DFT results

TiN(100) (Fm-3m)/Sr3SiO5(101) (P4/ncc) | r²SCAN+rVV10 (remark: this method failed a lab check: work of separation) | work of separation per unit area 1.31 J m-2
Fm-3m Ni(110) on Im-3m W(100), fit 2 | r²SCAN+rVV10 | work of separation per unit area 5.16 J m-2 | closest atomic contact across the interface 2.23 Å | Φ(Ni) − Φ(W) 0.0408 eV
CaCrO4(100) (I4_1/amd)/Te3SeO8(001) (P-1) | r²SCAN+rVV10 | work of separation per unit area 0.380 J m-2 | closest atomic contact across the interface 2.45 Å | interface dipole potential step ΔV 0.944 eV
Nb2Se(001) (C2/m)/RuSb2(101) (Pnnm) | r²SCAN+rVV10 (remark: this method failed a lab check: work of separation) | work of separation per unit area 1.36 J m-2
HfN(100) (Fm-3m)/ZrSe2(0001) (P-3m1) | r²SCAN+rVV10 (remark: this method failed a lab check: work of separation) | work of separation per unit area 1.64 J m-2
Mg3Nb6O11(11-20) (P-3m1)/ZnTe(110) (F-43m) | r²SCAN+rVV10 | work of separation per unit area 1.20 J m-2 | closest atomic contact across the interface 1.96 Å | interface dipole potential step ΔV -0.591 eV
R-3m RbTbS2(10-14) on P4mm BaTiO3(210) | r²SCAN+rVV10 | work of separation per unit area 1.40 J m-2 | closest atomic contact across the interface 2.28 Å | interface dipole potential step ΔV -0.187 eV
PtS(101) (P4_2/mmc)/Si(111) (Fd-3m) | r²SCAN+rVV10 | work of separation per unit area 2.39 J m-2 | closest atomic contact across the interface 2.19 Å | interface dipole potential step ΔV 0.577 eV
NdS2(100) (P2_1/c)/SrTiO3(100) (Pm-3m) | r²SCAN+rVV10 | work of separation per unit area 0.953 J m-2 | closest atomic contact across the interface 2.60 Å | interface dipole potential step ΔV -0.384 eV
FePt(001) (P4/mmm)/CuInTe2(001) (I-42d) | r²SCAN+rVV10 (remark: this method failed a lab check: work of separation) | work of separation per unit area 2.42 J m-2
MgBr2(0001) (P-3m1)/SrH2(001) (Pnma) | r²SCAN+rVV10 | work of separation per unit area 0.275 J m-2 | closest atomic contact across the interface 3.25 Å | interface dipole potential step ΔV -0.246 eV
Fd-3m MgAl2O4(110) on Fm-3m BaO(100), fit 2 | r²SCAN+rVV10 | work of separation per unit area 1.13 J m-2 | closest atomic contact across the interface 1.80 Å | interface dipole potential step ΔV 2.14 eV